DFT results

gaseous tetramethyltin (SnMe4), Sn atom (bonded to 4 C), isolated molecule
functional: r²SCAN+rVV10
d_Sn-C: 2.15 Å